According to PET-OMat-S (machine-learned potential), orthorhombic GaAl2As3 (space group Pmn21) has a frequency of the lowest Γ-point optical mode (negative values denote imaginary frequencies) of 60.24 cm^-1, a mean κ_lat (T = 300 K) of 29.95 W/(m·K) and an isotopically pure lattice thermal conductivity κ_pure at 300 K, averaged over x, y and z of 30.20 W/(m·K).

According to PBEsol, orthorhombic CsRbSbF5 (space group Amm2) (+1.6% (100) biaxial strain) has a computed direct band gap of 4.761 eV.

At the r²SCAN+rVV10 level, orthorhombic Li4CuNI2 (space group Immm) (remark: doubtful) shows a direction-averaged hole mass m_h (harmonic mean) of 1.211 m_0.

At the PBEsol level, cubic Ti3Ru (space group Fm-3m) shows a frequency of the lowest Γ-point optical mode (negative values denote imaginary frequencies) of 173.0 cm^-1.